Calculated properties

optPBE-vdW gives Sc$_{2}$Rh$_{4}$ZnSn [R$\bar{3}$m, #166] a density of states within about 0.2 eV of the Fermi energy of 0.217 states/eV per atom.

HSE06 gives Fe2Co5Ge [Pbam] a net magnetization of 1.9 μ_B/atom.

vdW-DF-C09 predicts that Li substituting for Mg in Mg4Co [I4/m] (1 in 20) (remark: doubtful: it includes the strain energy of another functional's geometry) has a substitution energy E$_{sub}$ of 0.2 eV.

PET-OMat-S (machine-learned potential) gives Pd3Ni3AgAu2In6 [R3] an aggregate shear-wave velocity V$_{S}$ of 1.696 km s⁻¹ and a Θ$_{D}$ (elastic) of 214.6 K.

HSE06 gives In$_{5}$GaP$_{4}$As$_{2}$ [Cm, #8] a cell volume per atom of 26 Å³ per atom.

PBEsol predicts that the point defect Ir$_{Y}$ in AlB2-type yttrium diboride (1 in 8) has a substitution energy E$_{sub}$ of 1.3 eV.

SCAN gives the (110) surface plane of GaTaO$_{4}$ (gallium orthotantalate) [C2/m, #12] (3.6 Å film) (remark: doubtful: it includes the strain energy of another functional's geometry) a surface energy per unit area of 0.8 J/m².

r2SCAN gives an YNi$_{4}$ZnSn$_{2}$(11$\bar{2}$0) slab [R$\bar{3}$m, #166] (10.5 Å film) a nearest-neighbor distance averaged over all atoms of 2.503 Å, a separation of the film's two opposite outermost atomic planes of 8.787 Å and a minimum nearest-neighbour distance of 2.370 Å.

r2SCAN gives a Cs$_{2}$PtF$_{4}$Cl$_{2}$(100) slab [I4/mmm, #139] (10.4 Å film) an E$_{vac}$ − E$_{CBM}$ of 4.8 eV.

optB88-vdW predicts that a Ca$_{3}$RhCu(001) slab [Pmmn, #59] (19.4 Å film) has a vacuum work function of 3.5 eV.

LDA predicts that the point defect Ga$_{Zn}$ in Ca$_{2}$Rh$_{3}$Zn [R$\bar{3}$m, #166] (1 in 4) (remark: doubtful: it includes the strain energy of another functional's geometry) has a substitution energy E$_{sub}$ of -0.8 eV.

MACE-MPA-0 (machine-learned potential) gives the point defect Hg$_{Al}$ in Cu2Sb-type manganese aluminum germanide [P4/nmm, #129] (1 in 8) a substitution energy E$_{sub}$ of 1.6 eV.

PBEsol predicts that Hf$_{2}$ZrNi$_{2}$Si$_{3}$ [C2/m, #12] has a density of states within about 0.4 eV of the Fermi energy of 0.533 states/eV per atom, a Voigt–Reuss–Hill shear modulus of 98.98 GPa, an E$_{Hill}$ of 250.4 GPa and a Voigt-Reuss-Hill Poisson ratio ν$_{VRH}$ of 0.265.

PBEsol predicts that a ZrNbRuC(11$\bar{2}$0) slab [P$\bar{6}$m2, #187] (4.7 Å film) has a density of states within about 0.2 eV of the Fermi energy of 0.805 states/eV per atom.

PBEsol predicts that the (11-20) surface of SrGaSi [P-6m2] (22.9 Å film) has a calculated energy band gap of 0.0 eV.

TM predicts that a free-standing 2D crystal of ZrVSe$_{4}$ [P2/m, #10] (1 layer) has a net magnetization of 0.2 μ_B/atom.